DFT results

We ran TPSS on GeSi7 in P-43m (remark: doubtful: it includes the strain energy of another functional's geometry) and found that its ΔH_f is 0.01 eV per atom.

When C4Si2Ta3Ti3 in P3m1 is calculated with vdW-DF-cx (remark: doubtful: it includes the strain energy of another functional's geometry), the ΔH_f is -0.85 eV per atom.

We ran rVV10 on S5Se5V4Zr in P3m1 and found that its ΔH_f is -0.90 eV per atom.

When HfAlSe in P4/nmm is calculated with hybrid DFT (HSE06), the ΔH_f is -0.87 eV per atom.

We ran DFT (LDA) on AlCuGaNi in P4mm and found that its ΔH_f is -0.36 eV per atom.

We ran BLYP+D3 on KBa2BiO in P4/mmm and found that its ΔH_f is -1.74 eV per atom.

When F6TiZn in Fm-3m is calculated with PET-MAD-S 1.6 (machine-learned potential), the ΔH_f is -3.29 eV per atom.

We ran RPA@r2SCAN on ZrNbCr4 in F-43m and found that its ΔH_f is -0.08 eV per atom.

When HgI3Li in C2/m is calculated with optB88-vdW, the ΔH_f is -1.10 eV per atom.

When O6PbTa2 in P4/mmm is calculated with MACE-MPA-0 (machine-learned potential), the ΔH_f is -2.68 eV per atom.

We ran DFT-PBEsol on AgH6LiRu in P-6m2 and found that its ΔH_f is 0.17 eV per atom.

We ran DFT (r2SCAN) on AgZnZr2 in P4/mmm and found that its ΔH_f is -0.14 eV per atom.

When Cd2S3SeZn2 in R3m is calculated with DFT-PBEsol, the ΔH_f is -0.68 eV per atom.

When TiRhAl5 in P4/mmm is calculated with mBEEF, the ΔH_f is -0.63 eV per atom.

We ran DFT (LDA) on BTa2 in R3m (remark: doubtful: it includes the strain energy of another functional's geometry) and found that its ΔH_f is -0.28 eV per atom.

When ErIrSi3 in I4mm is calculated with DFT-PBEsol, the ΔH_f is -0.83 eV per atom.